{"compound": "wurtzite-stannite Cu₂HgSiS₄", "system": "Nb_Si, on 1 of 4 sublattice sites", "method": "r²SCAN", "lattice parameter a [Å]": 7.696, "lattice parameter b [Å]": 6.475, "c-axis lattice parameter [Å]": 6.305, "average distance from the impurity site to the 4 nearest atoms [Å]": 2.334, "per-atom volume change ΔV/V_0 [%]": 2.189}
{"compound": "trigonal NaSrLaBr₆", "space_group": "#143", "method": "HSE06", "lattice parameter a [Å]": 8.082, "c-axis lattice parameter [Å]": 4.695}
{"compound": "rhombohedral NaRuBi₂O₆", "space_group": "#146", "system": "S_O (3-fold site), on 1 of 18 sublattice sites", "method": "r²SCAN", "lattice parameter a [Å]": 5.703, "c-axis lattice parameter [Å]": 14.93, "avg. dopant–NN distance [Å]": 2.296, "per-atom volume change ΔV/V_0 [%]": 3.954}
{"compound": "YPdAl5", "space_group": "P4/mmm", "method": "r²SCAN", "lattice parameter a [Å]": 4.305, "c-axis lattice parameter [Å]": 6.877}
{"compound": "rhombohedral Na₂TlBiI₆", "space_group": "#146", "method": "r²SCAN", "lattice parameter a [Å]": 8.096, "c-axis lattice parameter [Å]": 22.38}
{"compound": "tetragonal MgLa₂Au₃Ga₄", "space_group": "#115", "method": "r²SCAN", "lattice parameter a [Å]": 4.375, "c-axis lattice parameter [Å]": 11.03}
{"compound": "L21 Co₂FeAl", "system": "Mo_Fe, on 1 of 8 sublattice sites", "method": "GGA-PBEsol", "lattice parameter a [Å]": 5.655, "average distance from the impurity site to the 8 nearest atoms [Å]": 2.463, "per-atom volume change ΔV/V_0 [%]": 1.531}
{"compound": "AlB2-type MgB2", "space_group": "P6/mmm", "method": "r²SCAN", "lattice parameter a [Å]": 3.071, "c-axis lattice parameter [Å]": 3.502, "lab value": "a = 3.086, c = 3.524 Å (hexagonal)"}
{"compound": "rhombohedral GaS", "space_group": "#166", "system": "Ti_Ga, x_Ti = 7.14%", "method": "r2SCAN+D3(BJ)", "lattice parameter a [Å]": 3.609, "c-axis lattice parameter [Å]": 23.08, "average distance from the impurity site to the 4 nearest atoms [Å]": 2.414, "per-atom volume change ΔV/V_0 [%]": 0.514}
{"compound": "trigonal Y₃IrRhPtZn₃", "space_group": "#143", "system": "Ag_Rh, on 1 of 6 sublattice sites", "method": "r²SCAN", "lattice parameter a [Å]": 7.204, "c-axis lattice parameter [Å]": 3.840, "average distance from the impurity site to the 9 nearest atoms [Å]": 2.799, "per-atom volume change ΔV/V_0 [%]": 0.517}
{"compound": "Cu2CdSiS4", "space_group": "Pmn21", "system": "V substituting for Cd, 1 in 4", "method": "r²SCAN", "lattice parameter a [Å]": 7.671, "lattice parameter b [Å]": 6.386, "c-axis lattice parameter [Å]": 6.180, "average distance from the impurity site to the 4 nearest atoms [Å]": 2.447, "per-atom volume change ΔV/V_0 [%]": -0.989}
{"compound": "WC-type VN", "space_group": "#187", "method": "r²SCAN", "lattice parameter a [Å]": 2.731, "c-axis lattice parameter [Å]": 2.639, "crystallographic density D_x [g/cc]": 6.326, "mean nearest-neighbour distance [Å]": 2.056, "mean interatomic distance between vanadium and its 6 nearest neighbouring atoms [Å]": 2.056, "lab value": "VN (face-centred cubic, Fm-3m): density = 6.13 g/cm³"}
{"compound": "triclinic Pd₁₃Si₂", "space_group": "#2", "method": "r²SCAN", "lattice parameter a [Å]": 5.004, "lattice parameter b [Å]": 6.448, "c-axis lattice parameter [Å]": 7.477, "crystallographic density D_x [g/cc]": 10.84, "mean nearest-neighbour distance [Å]": 2.453, "shortest interatomic contact [Å]": 2.334}
{"compound": "tetragonal Fe₄Ir₂GaGe", "space_group": "#115", "system": "Zn_Ga, on 1 of 4 sublattice sites", "method": "GGA-PBEsol", "lattice parameter a [Å]": 4.138, "c-axis lattice parameter [Å]": 5.837, "average distance from the impurity site to the 8 nearest atoms [Å]": 2.548, "per-atom volume change ΔV/V_0 [%]": -0.037}
{"compound": "orthorhombic MnFeCo₃Ni₃", "space_group": "#47", "system": "Cr_Mn, on 1 of 4 sublattice sites", "method": "r²SCAN", "remark": "doubtful: the cells may differ in a second way, such as a distortion that only some of them made, so their differences needn't come from the stated change", "lattice parameter a [Å]": 3.586, "lattice parameter b [Å]": 3.665, "c-axis lattice parameter [Å]": 6.777, "average distance from the impurity site to the 12 nearest atoms [Å]": 2.503, "per-atom volume change ΔV/V_0 [%]": -0.496}
{"compound": "trigonal Ir₅Co₉", "space_group": "#156", "system": "Ni_Ir (site 5 of 5), x_Ni = 20%", "method": "GGA-PBEsol", "lattice parameter a [Å]": 2.596, "c-axis lattice parameter [Å]": 28.18, "average distance from the impurity site to the 12 nearest atoms [Å]": 2.522, "per-atom volume change ΔV/V_0 [%]": -2.115}